Task: estimate the hybrid DFT (HSE06) result for W2VReTe8 (Imm2).
Answer: calculated bandgap energy 0.89 eV

Q: What does rev-vdW-DF2 give for nickel substituting for palladium (next to 2 Au and 10 Pd) in Pd₇Au (Fm-3m) (on 1 of 28 sublattice sites) (remark: doubtful)?
A: The total magnetization of the cell is 5.402 μ_B.

Task: estimate the hybrid DFT (HSE06) result for a thin film exposing the (0001) face of MgFe₆Ge₄ (about 13 Å thick, orientation given in the ordered crystal's axes, with lead in place of the outermost germanium) (remark: doubtful).
Answer: vacuum work function 4.43 eV

Task: estimate the DFT (PBEsol) result for the (101) surface of KTlCl4 (I41/a) (12.6 Å film).
Answer: electron affinity (EA) 4.47 eV

Q: What does rMS-RPBEl give for a neutral vacant tantalum site (site 3 of 3) in Hf₃Ta₃NbC₇ (P1) (vs. pure elements, 28 atoms/cell) (remark: doubtful: it includes the strain energy of another functional's geometry)?
A: The formation energy is 6.02 eV.

Q: What does MACE-MPA-0+D3(BJ) (machine-learned potential) give for strontium substituting for lanthanum (site 2 of 2) in La₂YScO₆ (R3) (on 1 of 6 sublattice sites)?
A: The substitutional energy is 2.27 eV.

Q: What does DFT (PBEsol) give for Bi substituting for Sc in ScZr3O (Pm-3m) (1 in 8) (remark: doubtful)?
A: The substitutional energy is 0.12 eV.

Task: estimate the DFT (r2SCAN) result for the (11-20) facet of BaPdCuSi (R3m) (8.4 Å thick film).
Answer: surface formation energy 0.90 J/m^2